{"formula": "Mg and Si co-doped wurtzite AlN (8.33% and 8.33% of cation sites, respectively)", "case": "(0001) film, ε_xx = ε_yy = +3%, single SQS cell (Al40Mg4Si4N48), single ferroelectric domain", "xc": "DFT (PBEsol)", "remark": "the same calculation in r2SCAN+rVV10 missed its lab check", "piezoelectric constant d33,f of a clamped film (along its normal) [pm/V]": 9.24}
{"formula": "Mg and Ti co-doped wurtzite AlN (8.33% and 8.33% of cation sites, respectively)", "case": "(0001) film, ε_xx = ε_yy = +1%, single SQS cell (Al40Mg4Ti4N48), single ferroelectric domain", "xc": "DFT-LDA", "remark": "the same calculation in r2SCAN+rVV10 missed its lab check", "piezoelectric constant d33,f of a clamped film (along its normal) [pm/V]": 8.68}
{"formula": "ZrO2:Sr (Pca2₁, 3.12% cation-site substitution, 1.56% of O sites vacant for charge balance)", "case": "(111) layer strained biaxially by 0%, random alloy modelled by a single Zr31SrO63 SQS, no domain walls, long axis as 1 and polarization direction as 3, fluorite taken as the nonpolar reference", "xc": "DFT-LDA", "remark": "not checked against measurements", "piezoelectric constant d33,f of a clamped film (along its normal) [pm/V]": -2.35}
{"formula": "Hf0.5Zr0.5O2:Mg (Pca2₁, 3.12% cation-site substitution, 1.56% of O sites vacant for charge balance)", "case": "(001) layer strained biaxially by -2%, random alloy modelled by a single Zr16Hf15MgO63 SQS, no domain walls, long axis as 1 and polarization direction as 3, fluorite taken as the nonpolar reference", "xc": "DFT (PBEsol)", "remark": "not checked against measurements; functionals disagree widely", "piezoelectric constant d33,f of a clamped film (along its normal) [pm/V]": -1.47}
{"formula": "Hf0.5Zr0.5O2:Sc (Pca2₁, 6.25% cation-site substitution, 1.56% of O sites vacant for charge balance)", "case": "(001) layer strained biaxially by +1%, random alloy modelled by a single Hf15Zr15Sc2O63 SQS, no domain walls, long axis as 1 and polarization direction as 3, fluorite taken as the nonpolar reference", "xc": "DFT-LDA", "remark": "not checked against measurements", "piezoelectric constant d33,f of a clamped film (along its normal) [pm/V]": -4.57}
{"formula": "polar orthorhombic (Pca21) HfO2 with La on 6.25% of the cation sites and compensating vacancies on 1.56% of the O sites", "case": "(001) film at -1% biaxial strain, one quasi-random Hf30La2O63 cell, single domain, axis 1 the long one and 3 along the polarization as counted from fluorite", "xc": "DFT-LDA", "remark": "not checked against measurements", "piezoelectric constant d33,f of a clamped film (along its normal) [pm/V]": -3.42}
{"formula": "wurtzite AlN doped with 16.7% B on the cation sites", "case": "(0001) film, ε_xx = ε_yy = -3%, single SQS cell (Al40B8N48), single ferroelectric domain", "xc": "DFT (PBEsol)", "remark": "the same calculation in r2SCAN+rVV10 missed its lab check; linear only in small strains; functionals disagree widely", "piezoelectric constant d33,f of a clamped film (along its normal) [pm/V]": -2.28}
{"formula": "ZrO2:Gd (Pca2₁, 6.25% cation-site substitution, 1.56% of O sites vacant for charge balance)", "case": "(111) layer strained biaxially by 0%, random alloy modelled by a single Zr30Gd2O63 SQS, no domain walls, long axis as 1 and polarization direction as 3, fluorite taken as the nonpolar reference", "xc": "r2SCAN meta-GGA", "remark": "not checked against measurements", "piezoelectric constant d33,f of a clamped film (along its normal) [pm/V]": -1.22}
{"formula": "Ca and Hf co-doped wurtzite AlN (8.33% and 8.33% of cation sites, respectively)", "case": "(0001) film, ε_xx = ε_yy = -1%, single SQS cell (Al40Ca4Hf4N48), single ferroelectric domain", "xc": "r2SCAN meta-GGA", "remark": "the same calculation in r2SCAN+rVV10 missed its lab check", "piezoelectric constant d33,f of a clamped film (along its normal) [pm/V]": 4.59}
{"formula": "Pca2₁ ZrO2 with 6.25% Ti on the cation sites", "case": "(111) layer strained biaxially by +3%, random alloy modelled by a single Zr30Ti2O64 SQS, no domain walls, long axis as 1 and polarization direction as 3, fluorite taken as the nonpolar reference", "xc": "r²SCAN+rVV10", "remark": "not checked against measurements; the polar phase is strongly distorted", "piezoelectric constant d33,f of a clamped film (along its normal) [pm/V]": 5.96}
{"formula": "polar orthorhombic (Pca21) Hf0.5Zr0.5O2 with Gd on 6.25% of the cation sites and compensating vacancies on 1.56% of the O sites", "case": "(001) film at +1% biaxial strain, one quasi-random Hf15Zr15Gd2O63 cell, single domain, axis 1 the long one and 3 along the polarization as counted from fluorite", "xc": "DFT-LDA", "remark": "not checked against measurements", "piezoelectric constant d33,f of a clamped film (along its normal) [pm/V]": -5.18}
{"formula": "HfO2:Al (Pca2₁, 12.5% cation-site substitution, 3.12% of O sites vacant for charge balance)", "case": "zero external stress, one Hf28Al4O62 SQS supercell, one domain, index 1 for the long axis and 3 for the polar axis, pointing along P relative to fluorite", "xc": "r2SCAN meta-GGA", "remark": "not checked against measurements; a more distorted form of the stress-free polar phase is lower", "piezoelectric constant d33,f of a clamped film (along c) [pm/V]": -7.33}
{"formula": "HfO2:Gd (Pca2₁, 6.25% cation-site substitution, 1.56% of O sites vacant for charge balance)", "case": "(111) layer strained biaxially by -1%, random alloy modelled by a single Hf30Gd2O63 SQS, no domain walls, long axis as 1 and polarization direction as 3, fluorite taken as the nonpolar reference", "xc": "DFT-LDA", "remark": "not checked against measurements", "piezoelectric constant d33,f of a clamped film (along its normal) [pm/V]": -2.17}
{"formula": "o-ZrO2 (Pca2₁, polar)", "case": "(111) layer strained biaxially by -1%, no domain walls, long axis as 1 and polarization direction as 3, fluorite taken as the nonpolar reference", "xc": "r2SCAN meta-GGA", "remark": "not checked against measurements", "piezoelectric constant d33,f of a clamped film (along its normal) [pm/V]": -3.08}
{"formula": "polar orthorhombic (Pca21) ZrO2 with Y on 12.5% of the cation sites and compensating vacancies on 3.12% of the O sites", "case": "(001) film at +2% biaxial strain, one quasi-random Zr28Y4O62 cell, single domain, axis 1 the long one and 3 along the polarization as counted from fluorite", "xc": "DFT (PBEsol)", "remark": "not checked against measurements; a more distorted form of the stress-free polar phase is lower", "piezoelectric constant d33,f of a clamped film (along its normal) [pm/V]": -5.11}
{"formula": "polar orthorhombic (Pca21) ZrO2 with Ge on 6.25% of the cation sites", "case": "(001) film at -1% biaxial strain, one quasi-random Zr30Ge2O64 cell, single domain, axis 1 the long one and 3 along the polarization as counted from fluorite", "xc": "DFT (PBEsol)", "remark": "not checked against measurements", "piezoelectric constant d33,f of a clamped film (along its normal) [pm/V]": -3.89}
{"formula": "Ca and Zr co-doped wurtzite AlN (16.7% and 16.7% of cation sites, respectively)", "case": "(0001) film, ε_xx = ε_yy = -1%, single SQS cell (Al32Ca8Zr8N48), single ferroelectric domain", "xc": "DFT-LDA", "remark": "the same calculation in r2SCAN+rVV10 missed its lab check", "piezoelectric constant d33,f of a clamped film (along its normal) [pm/V]": 8.06}
{"formula": "o-HfO2 (Pca2₁, polar)", "case": "(111) layer strained biaxially by -2%, no domain walls, long axis as 1 and polarization direction as 3, fluorite taken as the nonpolar reference", "xc": "r²SCAN+rVV10", "remark": "not checked against measurements", "piezoelectric constant d33,f of a clamped film (along its normal) [pm/V]": -2.49}
{"formula": "wurtzite Al0.67Sc0.33N doped with 16.7% Y on the cation sites", "case": "(0001) film, ε_xx = ε_yy = -3%, single SQS cell (Al24Sc16Y8N48), single ferroelectric domain", "xc": "r2SCAN meta-GGA", "remark": "the same calculation in r2SCAN+rVV10 missed its lab check", "piezoelectric constant d33,f of a clamped film (along its normal) [pm/V]": 8.67}
{"formula": "wurtzite AlN with Mg on 16.7% of the cation sites and Zr on 16.7% of the cation sites", "case": "(0001) film at -3% biaxial strain, one quasi-random Al32Mg8Zr8N48 cell, single domain", "xc": "r²SCAN+rVV10", "remark": "this method missed its lab check", "piezoelectric constant d33,f of a clamped film (along its normal) [pm/V]": 5.09}
{"formula": "polar orthorhombic (Pca21) ZrO2 with Si on 6.25% of the cation sites", "case": "stress-free, one quasi-random Zr30Si2O64 cell, single domain, axis 1 the long one and 3 along the polarization as counted from fluorite", "xc": "r²SCAN+rVV10", "remark": "not checked against measurements", "piezoelectric constant d33,f of a clamped film (along c) [pm/V]": -4.56}
{"formula": "Hf0.5Zr0.5O2:Ba (Pca2₁, 3.12% cation-site substitution, 1.56% of O sites vacant for charge balance)", "case": "(001) layer strained biaxially by -2%, random alloy modelled by a single Zr16Hf15BaO63 SQS, no domain walls, long axis as 1 and polarization direction as 3, fluorite taken as the nonpolar reference", "xc": "DFT (PBEsol)", "remark": "not checked against measurements; functionals disagree widely", "piezoelectric constant d33,f of a clamped film (along its normal) [pm/V]": -2.43}
{"formula": "AlN in the B4 (wurtzite) structure", "case": "single-domain (0001) epitaxial film, +3% in-plane biaxial strain", "xc": "r2SCAN meta-GGA", "remark": "not checked against measurements", "piezoelectric constant d33,f of a clamped film (along its normal) [pm/V]": 7.08}
{"formula": "polar orthorhombic (Pca21) Hf0.5Zr0.5O2 with Er on 6.25% of the cation sites and compensating vacancies on 1.56% of the O sites", "case": "(001) film at 0% biaxial strain, one quasi-random Hf15Zr15Er2O63 cell, single domain, axis 1 the long one and 3 along the polarization as counted from fluorite", "xc": "r2SCAN meta-GGA", "remark": "not checked against measurements", "piezoelectric constant d33,f of a clamped film (along its normal) [pm/V]": -3.24}